First-principles data

When GaTi6C4 (Cmcm, #63) is calculated with RPBE, the adsorption energy of atomic nitrogen at the GGA-RPBE level is -1.88 eV.
We ran RPBE on Sc3Ge7 (010) (Cmmm, #65) and found that its adsorption energy of atomic nitrogen at the GGA-RPBE level is -0.36 eV.
When the (101) surface of LuCoSn (Pnma) is calculated with RPBE, the adsorption energy of atomic nitrogen at the GGA-RPBE level is -0.79 eV.
We ran RPBE on Ni4Ti3Mg (0001) (R-3m, #166) and found that its adsorption energy of atomic nitrogen at the GGA-RPBE level is -1.39 eV.
When Tb3PSe2 (010) (Immm, #71) is calculated with RPBE, the adsorption energy of atomic nitrogen at the GGA-RPBE level is 0.21 eV.
When Ti8C4O3 (20-1) (C2/m, #12) is calculated with RPBE, the adsorption energy of atomic nitrogen at the GGA-RPBE level is -2.70 eV.
When PdBaSi (P2_13, #198) is calculated with RPBE, the adsorption energy of atomic nitrogen at the GGA-RPBE level is -0.57 eV.
When SnMgSr (101) (Pnma, #62) is calculated with RPBE, the adsorption energy of atomic nitrogen at the GGA-RPBE level is -0.22 eV.
When Sc5AsS4 (C2/m, #12) is calculated with RPBE, the adsorption energy of atomic nitrogen at the GGA-RPBE level is 0.73 eV.
When AlBa4Si3 (001) (Pmm2, #25) is calculated with RPBE, the adsorption energy of atomic nitrogen at the GGA-RPBE level is -0.69 eV.
When the (10-1) surface of Fe3Al3Ge2 (P-1) (slab: large) is calculated with RPBE, the adsorption energy of atomic nitrogen at the GGA-RPBE level is -0.71 eV, the adsorption energy of atomic oxygen at the GGA-RPBE level is -1.37 eV and the nitrogen adsorption energy minus oxygen adsorption energy calculated with the RPBE functional is 0.669 eV.
When GaZnMn2 (111) (P4/mmm, #123) is calculated with RPBE, the adsorption energy of atomic nitrogen at the GGA-RPBE level is -0.07 eV.
When Ga2ZrMg (111) (P4/mmm, #123) is calculated with RPBE, the adsorption energy of atomic nitrogen at the GGA-RPBE level is -0.82 eV.
We ran RPBE on GaBaGe (10-14) (P6_3/mmc, #194) and found that its adsorption energy of atomic nitrogen at the GGA-RPBE level is 0.24 eV.
We ran RPBE on the (100) surface of Ni2Ge (Pnma) and found that its adsorption energy of atomic nitrogen at the GGA-RPBE level is 0.99 eV.
When Mn9Zr2Hf (10-10) (P3m1, #156) is calculated with RPBE (remark: relaxed again to a volume 10% smaller than its try's), the adsorption energy of atomic nitrogen at the GGA-RPBE level is -2.04 eV.
We ran RPBE on CdPb2O2Br2 (001) (C2/m, #12) and found that its adsorption energy of atomic nitrogen at the GGA-RPBE level is 4.12 eV.
When Au7Pt3 (C2/m, #12) is calculated with RPBE, the adsorption energy of atomic nitrogen at the GGA-RPBE level is 1.14 eV.
When the (112) surface of CaNiIn4 (Cmcm) is calculated with RPBE, the adsorption energy of atomic nitrogen at the GGA-RPBE level is 0.50 eV.
When CuNiSr2 (0001) (P6_3/mmc, #194) is calculated with RPBE, the adsorption energy of atomic nitrogen at the GGA-RPBE level is 0.10 eV.
We ran RPBE on the (110) surface of β-brass (CuZn) (Pm-3m) (remark: relaxed again to a volume 9% larger than its try's) and found that its adsorption energy of atomic nitrogen at the GGA-RPBE level is 1.22 eV.
We ran RPBE on Zn4Rh2La (100) (P4_2/mnm, #136) and found that its adsorption energy of atomic nitrogen at the GGA-RPBE level is 0.59 eV.
We ran RPBE on PrGeBi (010) (Cmcm, #63) and found that its adsorption energy of atomic nitrogen at the GGA-RPBE level is -0.16 eV.
When Ga8RhY2 (P4/mmm, #123) is calculated with RPBE (remark: −0.18 eV on another face), the adsorption energy of atomic nitrogen at the GGA-RPBE level is 0.03 eV.